{"formula": "AlH(CH3)2 adsorbed on (110)-oriented, Al/Rh-terminated RhAl after prior adsorption of 7.9 CH3 per nm²", "case": "1.01 nm² cell", "xc": "rev-vdW-DF2", "r(Al–C) within the adsorbate [angstrom]": 1.97, "r(Al–H) within the adsorbate [angstrom]": 1.61}